First-principles data

When CrW2MoTa2N6 (C2/m) is calculated with MS-B86bl (remark: doubtful: it includes the strain energy of another functional's geometry), the energy relative to the composition-weighted average of Ta2Mo3CrN6 and Ta2W3CrN6 in their C2/m forms is 2.675 meV/atom.